DFT results

Calculations on Ga2PdIrSr [P4/nmm] with r2SCAN yield a σ_abs/V for a small spherical nanoparticle in water at λ = 400–700 nm of 25 μm²/μm³ and a σ_abs/V for a small spherical nanoparticle in water at λ = 700–1350 nm of 5.3 μm²/μm³.
With r2SCAN, we obtain for SrPd4In2 [I4/mcm] a σ_abs/V for a small spherical nanoparticle in water at λ = 400–700 nm of 26 μm²/μm³ and a σ_abs/V for a small spherical nanoparticle in water at λ = 700–1350 nm of 5.8 μm²/μm³.
Calculations on Cu2Y3 [P4/mbm] with r2SCAN yield a σ_abs/V for a small spherical nanoparticle in water at λ = 400–700 nm of 22 μm²/μm³ and a σ_abs/V for a small spherical nanoparticle in water at λ = 700–1350 nm of 5.6 μm²/μm³.
Calculations on Al5Pd4Ru [P4/mmm] with r2SCAN yield a σ_abs/V for a small spherical nanoparticle in water at λ = 400–700 nm of 30 μm²/μm³ and a σ_abs/V for a small spherical nanoparticle in water at λ = 700–1350 nm of 4.8 μm²/μm³.
Calculations on PdZr5 [P4/mmm] with r2SCAN yield a σ_abs/V for a small spherical nanoparticle in water at λ = 400–700 nm of 16 μm²/μm³ and a σ_abs/V for a small spherical nanoparticle in water at λ = 700–1350 nm of 4.3 μm²/μm³.
Calculations on Ni5YSi2 [Immm] with r2SCAN yield a σ_abs/V for a small spherical nanoparticle in water at λ = 400–700 nm of 21 μm²/μm³ and a σ_abs/V for a small spherical nanoparticle in water at λ = 700–1350 nm of 4.4 μm²/μm³.
Calculations on Y2AgGa8 [P4/mmm] with r2SCAN yield a σ_abs/V for a small spherical nanoparticle in water at λ = 400–700 nm of 10 μm²/μm³ and a σ_abs/V for a small spherical nanoparticle in water at λ = 700–1350 nm of 3.3 μm²/μm³.
Calculations on Zn6Y5Ba [Cmmm] with r2SCAN yield a σ_abs/V for a small spherical nanoparticle in water at λ = 400–700 nm of 17 μm²/μm³ and a σ_abs/V for a small spherical nanoparticle in water at λ = 700–1350 nm of 6.8 μm²/μm³.